Calculations on Al on Si's site next to interstitial C in 4H-SiC [P63mc] (4H polytype, charge 0, spin 1/2, on the quasi-cubic site of Si, about Cs symmetry, nucleus: C with 4 Si at 1.88 to 1.91 Å, 2.72 Å from the atom with the most spin, mean of 2 alike) with DD-PBE0 on HSE06 geometries yield an isotropic ¹³C hyperfine coupling constant of 44.3 MHz, a ¹³C anisotropic hyperfine parameter b (A∥ = a + 2b) of 4.02 MHz and a spin density integrated over the atom's Voronoi cell of 0.042 electrons. Calculations on CH₃NCH₂* on the Ni-terminated δ-Ni₂Si(100) surface (axes b < a < c) with optB88-vdW//rev-vdW-DF2 (remark: the same calculation in rev-vdW-DF2 missed its lab check on binding energies) yield a harmonic Gibbs free energy of adsorption at 10 Pa and 200 °C of -0.26 eV, a harmonic Gibbs free energy of adsorption at 10 Pa and 300 °C of -0.01 eV and a harmonic Gibbs free energy of adsorption at 10 Pa and 400 °C of 0.23 eV. With LC-ωPBE-D3(BJ)/SMD//B3LYP-D4, we obtain for Si–Si backbond rupture by F⁻ in an aqueous medium at a Si(100) site modeled as SiHF-Si on an edge of a Si10 cage with H termination (3 further explicit waters, etchant at 1 mol/L, associative path) (remark: this method missed its lab check; the change with temperature is unreliable; B3LYP-D4 and ωB97M-V disagree, so the saddle may be misplaced) a log10 of the Eyring rate constant per bond (s⁻¹) at 80 °C and 1 M etchant of -0.4. Calculations on gaseous W(vinyl)F5 (name: pentafluoro(vinyl)tungsten) with binary-encounter-Bethe (BEB) theory on Hartree-Fock orbitals with an ωB97M-V threshold (remark: not checked against measurements; Hartree-Fock's electronic state may differ from DFT's) yield a total electron ionization cross section at 100 eV of 11.9 Å², a total electron ionization cross section at 200 eV of 10.8 Å², a total electron ionization cross section at 500 eV of 7.04 Å² and a total electron ionization cross section at 1000 eV of 4.47 Å². Calculations on rutile TiO2 with 1 Sn for Ti in 8 formula units ((101) film clamped to the lattice of MoO2, space group P1, the ideal rutile cell's axes, single domain at 0 K and fixed strain) with PBEsol (remark: the same calculation in r2SCAN+rVV10 missed its lab check; for one orientation of the dopants; the cell is polar, so this may be a frozen ferroelectric's response; undoped rutile TiO2 comes out much too soft) yield a cross-plane relative permittivity εr from the D–E chord between ±1 MV/cm of 125, an induced OOP polarization at 1 MV/cm (dielectrically stiffer sense) of 10.66 μC/cm² and a stored energy density at an out-of-plane field of 1 MV/cm in the stiffer direction of 5.21 J/cm³. Calculations on the CH₃CHC adsorbate on Ir(211) with rev-vdW-DF2 yield a q_Bader(ads) of -0.31 e, a ΔΦ upon adsorption (1 adsorbate per 1.09 nm²) of -0.48 eV and a highest harmonic vibrational frequency of the adsorbate of 3010 cm⁻¹. Calculations on an O atom (of a hydroxyl; neighbours Ga at 1.92 Å (which has 4 O), Ga at 1.99 Å (5 O); H at 0.981 Å; 0.98 Å from the defect) at interstitial H (charge +1; as a hydroxyl; nearest metals Ga at 2.4 Å, Ga at 2.4 Å, Ga at 2.7 Å, Ga at 2.8 Å and Ga at 3.2 Å) in amorphous InGaZnO_x (In/Ga/Zn molar ratio 1/2/1) with r2SCAN (remark: not checked against measurements; a learned potential made the glass; includes a lasting rearrangement of the glass; without the cell's charged background, about 0.2 eV higher per unit of positive charge; with the core hole its sign may differ) yield an O 1s binding energy shift without final-state effects, relative to the O average in the defect-free film of 0.61 eV and a change in the atom's initial-state O 1s binding energy on introducing the defect of 0.64 eV. With ωB97X-D3(BJ), we obtain for gaseous CuEt⁻ (doublet, anion of: ethylcopper) a Hirshfeld atomic charge of Cu of -0.47 e, a Hirshfeld charge of the ethyl ligand of -0.53 e, a spin population (Hirshfeld) of the copper atom of 0.86 and a Hirshfeld spin density on the ethyl group of 0.13. With r2SCAN, we obtain for Be incorporated on the Zr sublattice (Be_Zr) in monoclinic ZrO₂ [P2₁/c] an unpaired electron number in the q = +2 state of 0.0, an unpaired electron number in the q = +1 state of 1, an unpaired electron number in the q = 0 state of 0.0 and an unpaired electron number in the q = -2 state of 0.0. Calculations on an isolated pair of neutral Pd and Re atoms (lowest electronic state found, classical scattering by the repulsive part of the potential, by centre-of-mass energy) with scalar-relativistic CCSD(T) (remark: not checked against measurements; less sure, as one determinant describes the pair poorly) yield a momentum-transfer cross section at 100 eV of 4.97 Å². Calculations on the gas-phase dissociation WCl4(NH2)⁻ → WCl3(NH2)⁻ + Cl with ωB97M-V//ωB97X-D3(BJ) (remark: not checked against measurements) yield an energy of dissociation at 0 K of 4.36 eV. Calculations on the (10-10) facet of vanadium silicide (VSi₂) [P6₂22] (outer planes as cut: V/Si2/Si/V2 at depths of 0.0/0.6/1.3/2.0 Å) with RPBE//rev-vdW-DF2 (remark: not checked against measurements) yield a surface energy γ (at mid-range chemical potentials) of 2.32 J m-2. With RPBE, we obtain for Cl at the Rh(111)/α-quartz SiO₂(0001) coincidence interface with O-terminated SiO₂ (one solute atom per 0.81 nm², matched at 13:4 surface cells, rotated by 13.9°, SiO2 strained by -1.5% and -1.5%) (remark: not checked against measurements; an idealized interface, with no sites tried inside the SiO2; a lower, rearranged form isn't counted) a ΔE_seg for the most stable segregation site, bulk Rh substitutional reference (negative = attractive) of -2.82 eV. With scalar-relativistic Hartree-Fock, we obtain for the Cu–Pt pair (neutral atoms, isolated) (lowest electronic state found, head-on collision, by centre-of-mass energy) (remark: not checked against measurements; lacks spin-orbit coupling, which matters here) an apsis of the collision at 1 eV of 2.005 Å, an apsis of the collision at 3 eV of 1.851 Å, an apsis of the collision at 10 eV of 1.618 Å, an apsis of the collision at 30 eV of 1.380 Å and an apsis of the collision at 100 eV of 1.108 Å. With r2SCAN + Boltzmann transport with electron-phonon scattering, we obtain for intermetallic Pd₂In₃ [P-3m1] (remark: this method missed its lab check on Hall coefficients for a constant mean free path) a low-field ordinary Hall constant at 295 K for a field applied along the a direction (positive if hole-like) of 1.89 ×10⁻¹⁰ m³/C, a low-field ordinary Hall coefficient RH at 295 K for B ∥ c of 3.58 ×10⁻¹⁰ m³/C, a direction-averaged ordinary low-field Hall coefficient RH at 295 K (negative for electrons) of 2.45 ×10⁻¹⁰ m³/C and a 295 K Hall mobility calculated from directional means (phonon scattering only) of 28 cm2/V·s. Calculations on an O atom (bonded to 3 In and 1 Zn; 2.77 Å from the defect) at an O vacancy holding two H (charge +2; as one H on metal and a hydroxyl; the missing O was bonded to 3 In and 1 Zn; nearest metals In at 1.8 Å, Zn at 2.0 Å, In at 2.4 Å, In at 2.6 Å and Ga at 3.5 Å) in amorphous InGaZnO4 with r2SCAN (remark: not checked against measurements; a learned potential made the glass; includes a lasting rearrangement of the glass; without the cell's charged background, about 0.2 eV higher per unit of positive charge; with the core hole its sign may differ) yield an O 1s binding energy shift without final-state effects, relative to the O average in the defect-free film of 0.55 eV and a change in the atom's initial-state O 1s binding energy on introducing the defect of 0.43 eV. Calculations on a free-standing (010) nanofilm (thickness 1.17 nm) of nickel silicide (NiSi) [Pnma] (7 atomic layers, with 3.5 O atoms/nm² adsorbed in an ordered layer on the top face, 300 K, current along [001]) with r2SCAN (remark: not checked against measurements) yield a ballistic conductance per unit width of 5.15 G₀/nm, a specific ballistic conductance Gb/A of 0.341 ×10¹⁵ S/m², a (G_bal/A)/(G_bal/A)_bulk of 0.680, a CRTA conductivity divided by the bulk value at identical τ of 0.336 and a ballistic conductance ratio G/G_clean (same crystallographic direction) of 0.765. Calculations on Ga incorporated on the Si sublattice (Ga_Si) in beta-Si₃N₄ (net spin 1 μB at charge 0 and 0 μB at charge -1) with DD-r2SCAN (remark: such values missed their lab check) yield a vertical photoluminescence energy for electron capture at charge 0 of 4.76 eV and a vertical hole photoionization energy of the defect in charge state 0 of 2.19 eV. Calculations on the gas-phase reaction SnCl3(O2CH) → SnHCl3 + CO2 with ωB97M-V//PBE0-D3(BJ) (remark: not checked against measurements) yield a Δ‡H at 298 K (one step) of 178.0 kJ/mol, a one-step free-energy barrier, ΔG‡, at T = 298 K and p = 1 bar of 178 kJ/mol, a one-step free-energy barrier, ΔG‡, at T = 500 K and p = 1 bar of 178 kJ/mol and a one-step free-energy barrier, ΔG‡, at T = 700 K and p = 1 bar of 178 kJ/mol. Calculations on polar orthorhombic (Pca21) Hf0.5Zr0.5O2 with Ce on 12.5% of the cation sites ((111) film at -2% biaxial strain, one quasi-random Hf14Zr14Ce4O64 cell) with LDA (remark: not checked against measurements) yield a cell length a of 5.176 Å, a b-axis lattice constant of 5.024 Å and a c-axis length of 5.060 Å. Calculations on an O atom (bonded to 1 Ga and 2 Zn; 3.16 Å from the defect) at an O vacancy holding one H (charge +1; as H on metal; the missing O was bonded to 3 Ga; nearest metals Ga at 1.8 Å, Ga at 2.0 Å, Ga at 2.3 Å, Zn at 3.2 Å and Ga at 3.3 Å) in amorphous Ga-Zn-O with Ga:Zn = 2:1 with HSE06 on r2SCAN geometries (remark: such values missed their lab check; a learned potential made the glass) yield a ¹⁷O C_Q of -4.25 MHz. Calculations on substitutional B on one Si site 3.1 Å below the Si-terminated C54-TiSi₂(111) surface (axes a < b < c, B relaxes off the site) with rev-vdW-DF2 (remark: this method missed its lab check on pure metals; the clean surface is partly reconstructed) yield a ΔE for host + BH₃(g) → host with B in place of one Si + 3/2 H₂(g) + Si(s) of 0.43 eV and an E_segr from a like site at 4.4 Å depth to this site (negative if exothermic) of 0.12 eV. Calculations on an O atom (bonded to 2 Al at 1.72 to 1.74 Å with an angle of 149°; 1.6 Å from the defect's centre; 5.1 Å into the amorphous Al2O3 from the interface) at an O vacancy (charge +2; 4.5 Å into the amorphous Al2O3 from the interface) in a stack of Al₂O₃/In₀.₅Ga₀.₅As(001) with the substrate ending in a cation plane with PBEsol ΔSCF on HSE06 geometries (remark: atoms' shifts narrowly missed their lab check; one small model of the interface; the alloy is an ordered stand-in) yield an O 1s core-electron binding energy shift (ΔCEBE), zeroed at the interior average of the amorphous Al₂O₃ film without the defect of -0.10 eV, an oxygen 1s chemical shift excluding final-state screening, referred to the average photoemission line inside the amorphous Al₂O₃ film without the defect of 0.29 eV and a ΔBE(O 1s), final-state component, w.r.t. avg. BE inside defect-free a-Al₂O₃ of -0.39 eV. Calculations on gaseous TaF5(SMe2)⁻ (doublet, anion of: (dimethyl sulfide)pentafluorotantalum) with ωB97X-D3(BJ) yield a Hirshfeld atomic charge of Ta of 0.51 e, an algebraically smallest Hirshfeld charge of an individual fluorine atom of -0.36 e, a most positive fluorine Hirshfeld atomic charge of -0.28 e, a Hirshfeld charge on the dimethyl sulfide ligand of 0.11 e, a spin population (Hirshfeld) of the tantalum atom of 0.72 and a lowest Hirshfeld spin population among the fluorine atoms of 0.00.